Calculated properties

| Formula | System | Method | Bond distance between cobalt and the hydroxyl oxygen [Å] | Shortest Co–Ow bond distance [Å] | Longest Co–OH2 bond length [Å] |
|---|---|---|---|---|---|
| [Co(OH)(H₂O)₅]²⁺ dissolved in water | octahedral, spin multiplicity 1 | B3LYP-D4/C-PCM with no outer waters | 1.832 | 1.922 | 1.983 |